Computed values

At the r2SCAN meta-GGA level, Sr7In3O2 [I4/mmm] shows a bulk modulus of 32 GPa.
According to r2SCAN meta-GGA, Pt2ZnAl [P4/mmm] has a ΔHf of -0.9 eV atom⁻¹.
According to r2SCAN meta-GGA, Sm8IrPd7Sb16 (samarium iridium palladium antimonide) [#119] has a volumetric mass density of 8.78 g cm⁻³, an energy above the convex hull of competing phases of 77 meV per atom and a density of states at the Fermi level of 0.57 per eV per atom.
At the r2SCAN meta-GGA level, ZrCuSiAs-type AsLaOZn shows a V/N of 19 Å^3/atom.
At the HSE06 hybrid DFT level, Na2Ti6O13 (sodium titanium oxide) [#12] shows a net magnetization of 0.0 Bohr magnetons per atom.
According to r²SCAN+rVV10, the (100) surface of Ba4VN4 [P-1] has an E_surf of 0.6 J/m2.
According to r²SCAN+D4, TaTe5 (tantalum telluride) [#63] has a V/N of 32 Å^3/atom.
According to r2SCAN meta-GGA, Ca6Pt5 intermetallic [#12] has a volumetric mass density of 7.43 g cm⁻³, an energy above the convex hull of competing phases of 46 meV per atom, a cohesion energy of 4.62 eV atom⁻¹ and a density of states at the Fermi level of 0.28 per eV per atom.
At the r2SCAN meta-GGA level, a (112)-oriented surface of D022 Al3Ta [#139] shows a hydrogen adsorption energy calculated with the r²SCAN functional of -0.67 eV.
At the r2SCAN meta-GGA level, LaCo2As2 [I4/mmm] shows a ΔHf of -0.8 eV atom⁻¹.
At the r2SCAN meta-GGA level, Al7IrW12O48 [P1] shows a ΔHf of -2.5 eV atom⁻¹.
At the r2SCAN meta-GGA level, KNa3Li12Si4O16 [I4/m] shows a ΔHf of -2.5 eV atom⁻¹.
At the HSE06, as a correction to r²SCAN+rVV10 level, a (010)-oriented surface of wurtzite-stannite CdCu2GeS4 [#31] shows a HSE06-calculated ionization energy (IE) of 5.80 eV and a HSE06 electron affinity of 4.09 eV.
According to r2SCAN meta-GGA, a dilute La solute in HfTa5C5 [C2/m] has a ΔH_sol(La) of 2.67 eV, an E_sol(La) at the solubility limit of 2.67 eV and a V(cell with one La solute) − V(pristine cell) of 14.0 Å³.
At the an optimally tuned hybrid (PBE-based, with a spin-orbit correction) level, clinopyroxene Ge2NaO6Sc shows a calculated direct–fundamental bandgap difference (optimally tuned hybrid functional) of 0.07 eV.
According to HSE06 hybrid DFT, Li5Mn6O12 [P1] has a calculated energy gap of 2.7 eV.